Calculated properties

compound, space group, case, functional, computed band gap [eV]
Cs2SiH6(11-20) surface, "P-3m1, trigonal", 5.7 Å thick layer, hybrid DFT (HSE06), 2.50
Sc4AsTe2Se2, C2/m, -, hybrid DFT (HSE06), 0.00
Au2Pd2V(110) surface, "I4/mmm, tetragonal", 5.9 Å thick layer, optB88-vdW, 0.00
Ba4Hg2As3P, Cm, -, M06-SX, 0.71